Simulation summary

harmonic transition-state theory on optB88-vdW//rev-vdW-DF2 predicts that the reaction Ru(CH2CHCHCH2)(PhEt)* → Ru(PhEt)* + CH2CHCHCH2* on Ru(10-15) precovered with 1.2 PhEt per nm² (1.69 nm² cell, PhEt: ethylbenzene) (remark: the same calculation in rev-vdW-DF2 missed its lab check on clean surfaces' barriers; an adsorbate's ring lies on the surface, and has nearly left its metal; the barrier may be too high, as the path starts above the reactants' lowest state; the saddle has no imaginary mode on a rigid slab; may be too fast, as any rise to the separated fragments isn't counted) has a log10 of the rate constant of the forward reaction in s⁻¹ at 200 °C of 6.4, a log10 of the rate constant of the forward reaction in s⁻¹ at 300 °C of 7.6 and a log10 of the rate constant of the forward reaction in s⁻¹ at 400 °C of 8.5.